r²SCAN predicts that the cobalt gallium antimonide Co9Ga8Sb2 [P-1, #2] has a magnetic moment of 0.31 Bohr magnetons per atom.
r²SCAN+rVV10 predicts that KBiSe2 [R-3m] has a magnetic moment of 0.00 Bohr magnetons per atom.
r²SCAN+U predicts that the magnesium tungsten oxide Mg4W3O14 [C2/c, #15] has a magnetic moment of 0.00 Bohr magnetons per atom.
r²SCANh predicts that Ag8PbMg16CdGa6S32 [P1, #1] has a magnetic moment of 0.00 Bohr magnetons per atom.
PBEsol predicts that the nickel palladium germanide NiPdGe [P6_3/mmc, #194] has a magnetic moment of 0.00 Bohr magnetons per atom.
r²SCAN+rVV10 predicts that Na2BiSbSe4 [P2/m, #10] has a magnetic moment of 0.00 Bohr magnetons per atom.
r²SCAN gives the lanthanum hafnium nitride LaHf2N3 [P6_3/mmc, #194] a magnetic moment of 0.00 Bohr magnetons per atom.
r²SCAN+rVV10 predicts that Cs2Mg2(NH2)Cl5 [Amm2, #38] has a magnetic moment of 0.00 Bohr magnetons per atom.
HSE06+D3 predicts that Cs2KNa4SbTe2 [I4/mmm, #139] has a magnetic moment of 0.00 Bohr magnetons per atom.
r²SCAN predicts that Sc2SeS2 [Immm, #71] has a magnetic moment of 0.00 Bohr magnetons per atom.
r²SCAN+rVV10 gives C-type yttrium oxide a magnetic moment of 0.00 Bohr magnetons per atom.
LDA predicts that the Y-Pd-Hg-Cd compound YPd4HgCd [Cmmm, #65] has a magnetic moment of 0.00 Bohr magnetons per atom.